DFT results

## Cl at the Σ5 (210)[001] symmetric tilt grain boundary in fcc Rh, substituting for Rh 1.1 Å from the boundary plane, one solute atom per 0.81 nm²
DFT (r2SCAN) results
remark: this method missed its lab check
solute binding energy relative to a substitutional site in bulk Rh, negative if bound: -1.29 eV

## chlorine at the coincidence-lattice interface of rhodium (111) with the nitrogen-terminated (0001) face of WC-type TaN, one solute atom per 1.00 nm², matched at 16:13 surface cells, rotated by 13.9°, TaN strained by 1.5% and 1.5%
DFT (r2SCAN) results
remark: not checked against measurements; an idealized interface, with no sites tried inside the TaN
minimum segregation energy over all sites, relative to a substitutional site in bulk Rh (negative if bound): -1.62 eV

## W segregant at the O-terminated Rh(111)/SiO2(0001) coincidence interface (SiO2 as α-quartz), substituting on the most open Rh site, one solute atom per 0.81 nm², matched at 13:4 surface cells, rotated by 13.9°, SiO2 strained by -1.5% and -1.5%
DFT (r2SCAN) results
remark: not checked against measurements; an idealized interface, with no sites tried inside the SiO2
solute binding energy relative to a substitutional site in bulk Rh, negative if bound: 0.09 eV

## Al at the coincidence interface of Rh(111) with Ti-terminated TiN(111), one solute atom per 1.00 nm², matched at 16:13 surface cells, rotated by 13.9°, TiN strained by -0.4% and -0.4%
DFT-PBEsol results
remark: not checked against measurements; an idealized interface, with no sites tried inside the TiN
minimum segregation energy over all sites, relative to a substitutional site in bulk Rh (negative if bound): -0.03 eV

## Ru at the Rh(111)/β-Si3N4(0001) coincidence interface, one solute atom per 1.56 nm², matched at 25:3 surface cells, rotated by 30°, Si3N4 strained by 2% and 2%
DFT (r2SCAN) results
remark: not checked against measurements; an idealized interface, with no sites tried inside the Si3N4
minimum segregation energy over all sites, relative to a substitutional site in bulk Rh (negative if bound): -0.06 eV